{"formula": "gadolinium oxytelluride (Gd2O2Te)", "sg": "#139", "case": "(101) surface, 3.7-Å-thick slab", "xc": "HSE", "electron affinity (EA) [eV]": 1.47}
{"formula": "Cl3Li2Tl", "sg": "#71", "case": "(010) surface, 12.8-Å-thick slab", "xc": "r²SCAN", "electron affinity (EA) [eV]": 2.67}
{"formula": "silicon disulfide (SiS2)", "case": "(010) film, thickness ~12 Å, Te replacing the outermost S atoms", "xc": "TASK", "electron affinity (EA) [eV]": 3.57}
{"formula": "strontium tungstate (SrWO4)", "sg": "#36", "case": "(010) surface, 14.5-Å-thick slab", "xc": "mBEEF", "electron affinity (EA) [eV]": 4.40}
{"formula": "Bi2F8Ni", "sg": "#12", "case": "sheet, 2 monolayers", "xc": "HSE", "remark": "not the ground state", "electron affinity (EA) [eV]": 3.79}
{"formula": "Rb2S4ScY", "case": "(11-20) film, thickness ~8 Å, Cs replacing the outermost Rb atoms", "xc": "r²SCAN", "electron affinity (EA) [eV]": 1.88}
{"formula": "Hf2S6Ti", "case": "neutral sulfur vacancy (V_S) in a sheet, 36-atom supercell", "xc": "r²SCAN", "electron affinity (EA) [eV]": 5.38}
{"formula": "SrZnCl4", "sg": "I41/a", "case": "(001) surface, 14.3 Å film", "xc": "SG4", "electron affinity (EA) [eV]": 3.08}
{"formula": "Pt3S4Se4V", "sg": "#6", "case": "sheet, 2 monolayers", "xc": "HSE06+D3", "remark": "doubtful", "electron affinity (EA) [eV]": 5.07}
{"formula": "AlGeTe3", "sg": "#162", "case": "sheet, 2 monolayers", "xc": "HSE06+D3", "electron affinity (EA) [eV]": 3.82}
{"formula": "Ag2CdGeSe3Te", "sg": "Cm", "case": "(010) surface, 8.4 Å film", "xc": "GAM", "electron affinity (EA) [eV]": 4.38}
{"formula": "Cl6PdTl2", "sg": "#225", "case": "(111) surface, 11.2-Å-thick slab", "xc": "MGGAC", "electron affinity (EA) [eV]": 5.90}